{"formula": "monoclinic intermetallic La3Ni4Ga2", "sg": "C2/m", "xc": "r2SCAN", "lattice constant a [Å]": 10.28, "unit-cell parameter b [Å]": 4.223, "c [Å]": 8.196, "density [g/cm³]": 7.466, "average distance from each atom to its closest neighbor [Å]": 2.595, "conventional unit cell angle β [°]": 98.52}